According to r2SCAN + Kubo-Greenwood on PBEsol geometries, a random distribution of aluminum vacancies in cubic RuAl (Pm-3m, No. 221) (2.8 per 100 lattice sites, or 6% of the Al sites, begun with parallel moments, atoms at rest, averaged over directions, two spin channels in parallel) (remark: spin mixing could raise it; this functional tends to overestimate metals' moments; relaxed without spin) has a residual resistivity ρ_0 of 19.5 uOhm cm and a specific residual resistivity of the defects ρ_0/c of 6.9 μΩ cm per % of sites.
According to PBEsol + Kubo-Greenwood, magnesium atoms randomly occupying silicon lattice sites in orthorhombic NiSi (Pnma, No. 62) (3.1 per 100 lattice sites, or 6% of the Si sites, atoms at rest, averaged over directions) (remark: over 15% unsure, as the sampled cells differ) has a residual resistivity ρ_0 of 22.7 uOhm cm and a specific residual resistivity of the defects ρ_0/c of 7.3 μΩ cm per % of sites.
According to r2SCAN + Kubo-Greenwood on PBEsol geometries, non-crystalline Ti30Si45N25 (melt-quenched, atoms at rest) (remark: this method missed its lab check on glasses; glasses richer in Si come out far too low; quenched so fast that a real film may be bonded otherwise; a learned potential made the glass) has a residual resistivity ρ_0 of 225 uOhm cm.
According to r2SCAN + Kubo-Greenwood on PBEsol geometries, randomly placed V atoms on Ti sites in TiSi2 (Fddd) (11.9 per 100 lattice sites, or 36% of the Ti sites, atoms at rest, averaged over directions) (remark: the extrapolation to zero broadening is over 20% unsure) has a residual resistivity ρ_0 of 39.1 uOhm cm and a specific residual resistivity of the defects ρ_0/c of 3.3 μΩ cm per % of sites.
At the PBEsol + Kubo-Greenwood level, randomly placed Ar atoms on Ru sites in Ru (P63/mmc) (6.2 per 100 lattice sites, atoms at rest, averaged over directions) shows a residual resistivity ρ_0 of 55.4 uOhm cm and a specific residual resistivity of the defects ρ_0/c of 8.9 μΩ cm per % of sites.
According to LDA + Kubo-Greenwood on PBEsol geometries, germanium atoms randomly occupying rhodium lattice sites in cubic Rh (Fm-3m, No. 225) (5.8 per 100 lattice sites, atoms at rest, averaged over directions) has a residual resistivity ρ_0 of 21.1 uOhm cm and a specific residual resistivity of the defects ρ_0/c of 3.7 μΩ cm per % of sites.
According to r2SCAN + Kubo-Greenwood on PBEsol geometries, non-crystalline Ru36Ta54C10 (melt-quenched, atoms at rest) (remark: this method missed its lab check on glasses; a learned potential made the glass) has a residual resistivity ρ_0 of 157 uOhm cm.
At the LDA + Kubo-Greenwood on PBEsol geometries level, non-crystalline Ru50Nb50 (melt-quenched, atoms at rest) (remark: the same calculation in r2SCAN missed its lab check on glasses; a learned potential made the glass) shows a residual resistivity ρ_0 of 115 uOhm cm.
At the r2SCAN + Kubo-Greenwood on PBEsol geometries level, titanium atoms randomly occupying aluminum lattice sites in orthorhombic Al2Ti (Cmmm, No. 65) (6.2 per 100 lattice sites, or 9% of the Al sites, begun with parallel moments, atoms at rest, averaged over directions, two spin channels in parallel) (remark: spin mixing could raise it; this functional tends to overestimate metals' moments; relaxed without spin) shows a residual resistivity ρ_0 of 133 uOhm cm and a specific residual resistivity of the defects ρ_0/c of 21 μΩ cm per % of sites.
According to r2SCAN + Kubo-Greenwood on PBEsol geometries, non-crystalline Co35Ta65 (melt-quenched, begun with parallel moments, atoms at rest, two spin channels in parallel) (remark: the same calculation in PBEsol missed its lab check on glasses; spin mixing could raise it; this functional tends to overestimate metals' moments; a learned potential made the glass) has a residual resistivity ρ_0 of 149 uOhm cm.
At the PBEsol + Kubo-Greenwood level, randomly placed Rh atoms on Al sites in Al (Fm-3m) (2.9 per 100 lattice sites, atoms at rest, averaged over directions) shows a residual resistivity ρ_0 of 9.6 uOhm cm and a specific residual resistivity of the defects ρ_0/c of 3.3 μΩ cm per % of sites.
According to r2SCAN + Kubo-Greenwood on PBEsol geometries, non-crystalline Ta54Al36N10 (melt-quenched, atoms at rest) (remark: this method missed its lab check on glasses; a learned potential made the glass) has a residual resistivity ρ_0 of 203 uOhm cm.